Computed values

HSE predicts that substitutional sulfur on the oxygen site complexed with substitutional zirconium on the silicon site in α-quartz SiO2 in P3221 (total magnetization (μB): 1 for q = +1, 0 for q = 0) (remark: it has rearranged away from the named sites; one vibration describes it poorly; such values missed their lab check) has a SHR in charge state +1, from the geometry of charge state 0 of 60, an effective phonon energy at charge +1, +1/0 configuration coordinate of 20 meV, a SHR in charge state 0, from the geometry of charge state +1 of 68, an effective phonon energy at charge 0, +1/0 configuration coordinate of 18 meV, a full width at half maximum of the emission band at 0 K for electron capture at charge +1 of 0.52 eV and a luminescence band width at 0 K for capture of a hole by the defect with charge 0 of 0.51 eV.
HISS gives a tungsten interstitial defect in α-Al2O3 in R-3c (total magnetization (μB): 1 for q = +5, 0 for q = +4) (remark: one charge is never the lowest (negative U); the same atoms are lower as another defect; it has rearranged away from the named sites; a lower electronic state was found; an unsure charge correction; one vibration describes it poorly; such values missed their lab check) a SHR in charge state +5, from the geometry of charge state +4 of 43, an effective phonon energy at charge +5, +5/+4 configuration coordinate of 42 meV, a SHR in charge state +4, from the geometry of charge state +5 of 31, an effective phonon energy at charge +4, +5/+4 configuration coordinate of 46 meV, a full width at half maximum of the emission band at 0 K for electron capture at charge +5 of 0.53 eV and a luminescence band width at 0 K for capture of a hole by the defect with charge +4 of 0.61 eV.